Computed values

Within r²SCAN, Zn diffusion along the coincidence interface of Cu(111) with Ta-terminated WC-type TaN(0001) (matched at 4:3 surface cells, rotated by 30°, TaN strained by -0.6% and -0.6%) (remark: this method missed its lab check; an idealized interface; may depend on the cell's width) is found to have a Zn_Cu–V_Cu pair migration barrier along [-101] of 0.57 eV and a Zn_Cu–V_Cu pair migration barrier along [1-21] of 0.57 eV.